Simulation summary

With r2SCAN meta-GGA, we obtain for tetragonal zirconium copper germanide (ZrCuGe) (#129) a net magnetic moment μ of 0.00 μB/atom.

With r2SCAN meta-GGA, we obtain for cubic MgAuIn intermetallic (#216) a net magnetic moment μ of 0.00 μB/atom.